Task: estimate the DD-r2SCAN result for a Te-for-O substitution ($\mathrm{Te_{O}}$) in c-In$_2$O$_3$ (total magnetic moment 1 μB for q = +3 and 0 μB for q = +2, metastable configuration at q = +3) (remark: it has rearranged away from the named sites; one charge is never the lowest (negative U); the host also self-traps holes; such values missed their lab check).
Answer: classical (Franck-Condon) emission energy for radiative hole capture at charge +2 0.21 eV and vertical photoionization energy for hole emission from charge state +3 2.31 eV

Q: What does PBEsol ΔSCF on r2SCAN+rVV10 geometries give for an F atom (in F4Mo; bonded to Mo, and to Al of the surface; F-Mo 2.17 Å, F-surface Al 1.79 Å; one of 2 alike) of reacted MoF6 (split into F4Mo (on Al and N) and 2 × F (on Al)) on AlN(10$\bar{1}$0) (clean surface) (adsorption density 1.08 nm⁻²) (remark: not checked against measurements; other products may be lower; less sure, as electrons probably drifted into a level that the hole pulls down)?
A: The E$_B$(F 1s) − E$_B$(F 1s, F bonded to Mo in MoF$_6$ gas) is -2.43 eV.

Task: estimate the RPBE//rev-vdW-DF2 result for the surface reaction between WO$_2$Cl$_2$* and Si(CH$_3$)$_3$* giving WO$_2$Cl* and SiCl(CH$_3$)$_3$* on tungsten (110) (remark: this method puts whole depositions too far uphill; a pose with a barely broken bond is lower).
Answer: surface reaction energy ΔE, each adsorbate in its own cell 0.16 eV

Task: estimate the HSE06 hybrid DFT result for a Ge vacancy near the interface of SiO2 on relaxed Si0.25Ge0.75(001) (3.3 Å into the Si0.25Ge0.75 from interface 2, at a site bonded to 3 Ge + 1 Si) (remark: one site in one model; a nearby site is lower; a lower state of another sort isn't counted; this method missed its lab check).
Answer: vertical charge transition level above the Si$_{0.25}$Ge$_{0.75}$ VBM (charge -1 → -2) 0.85 eV, structural relaxation energy after vertical charging, q = -1 to q = -2 0.21 eV, vertical charge transition level above the Si$_{0.25}$Ge$_{0.75}$ VBM (charge -2 → -1) 0.45 eV, structural relaxation energy after vertical charging, q = -2 to q = -1 0.19 eV and configuration-coordinate difference ΔQ between the -1 and -2 charge states 3.1 amu^½ Å